compound, symmetry, case, functional, result
BiSbSeTe2, -, "sheet, +4.5% uniaxial strain in its plane, at right angles to a shortest lattice vector", DFT-PBEsol, "hole mass (harmonic mean over directions) 0.386 m_e; energy relative to the unstrained cell 11.12 meV/atom; uniaxial stress, positive in tension 2.650 N/m"
W4SSe6Te, Cm, -1.5% biaxial strain in the (100) plane, optB88-vdW, hole mass (harmonic mean over directions) 1.021 m_e